Calculated properties

Within r2SCAN+rVV10, one Cu adatom on 0.25 ML N/Pt(111) (remark: the program warned about an electronic state; the added element's arrangement is assumed) is found to have a distance to the nearest Pt atom (at the easiest hop's saddle) of 2.42 Å, a height above the clean surface's outermost atom (at the easiest hop's saddle) of 0.88 Å, a Bader charge (at the easiest hop's saddle) of 0.46 e and a magnitude of its Hirshfeld spin moment (at the easiest hop's saddle) of 0.00 μB.